First-principles data

Calculations on barium pyroborate in P2<sub>1</sub>/c, monoclinic with r2SCAN yield a rms displacement at 298 K (Ba, a) of 0.094 Å, a rms displacement at 298 K (Ba, b) of 0.100 Å, a rms displacement at 298 K (Ba, c) of 0.106 Å, a rms displacement at 298 K (B, a) of 0.101 Å, a rms displacement at 298 K (B, b) of 0.091 Å and a rms displacement at 298 K (B, c) of 0.101 Å.
Calculations on La₃ZnAlS₇ in P6₃ (at a temperature of 300 K) with r2SCAN yield a median free path (heat carriers) of 34 nm, a median speed (heat carriers) of 2.3 km/s and a median lifetime (heat carriers) of 12 ps.
Calculations on MgIn<sub>2</sub>TiO<sub>6</sub> in R3, rhombohedral with r2SCAN yield a powder d of 3.75 pm/V, a largest d with pump and harmonic polarised alike of 5.48 pm/V and a Miller ratio of 0.084 pm/V.
Calculations on Na<sub>2</sub>Ge<sub>3</sub>P<sub>3</sub> in C2/m, monoclinic (absolute temperature 300 K) with r2SCAN yield a lattice thermal conductivity of 1.6 W/(m K), an isotopically pure lattice thermal conductivity of 1.6 W/(m K), a lattice thermal conductivity in 100 nm grains of 1.3 W/(m K), a lattice thermal diffusivity of 0.97 mm²/s, an isochoric heat capacity of 1.67 MJ/(m³ K) and a heat capacity weighted anharmonic linewidth percent of frequency of 3.5.
Calculations on silver indium telluride in P-4m2, tetragonal with r2SCAN+rVV10 yield a mean on site force constant (Ag) of 54 N/m, a mean on site force constant (In) of 109 N/m and a mean on site force constant (Te) of 107 N/m.
With r2SCAN, we obtain for Nd<sub>2</sub>Cu<sub>2</sub>O<sub>5</sub> in Pbam, orthorhombic a vibrational free energy (50 K) of 54 meV/atom, a vibrational free energy (100 K) of 52 meV/atom, a vibrational free energy (200 K) of 40 meV/atom, a vibrational free energy (298 K) of 20 meV/atom, a vibrational free energy (600 K) of -81 meV/atom and a vibrational free energy (1000 K) of -271 meV/atom.
Calculations on Bi<sub>2</sub>ZnPdO<sub>6</sub> in R3, rhombohedral with r2SCAN yield a largest Pockels coefficient of 9.53 pm/V, a largest n3r of 235 pm/V and a largest n3r over the permittivity along the field of 7.35 pm/V.
With r2SCAN+U, we obtain for Co<sub>2</sub>TeO<sub>3</sub> in C2/c, monoclinic (absolute temperature 600 K) a frequency below which heat is carried in 100 nm grains (50%) of 49 cm-1 and a frequency below which heat is carried in 100 nm grains (90%) of 157 cm-1.